Simulation summary

Compound  Method  Remark  Barrier height from the adsorbed reactant to the transition state [eV]
SiHF2(a) → SiF2(a) + H(a) on the Ir(100) facet  rev-vdW-DF2  this method missed its lab check; the saddle is mainly another motion than the bond's breaking  0.01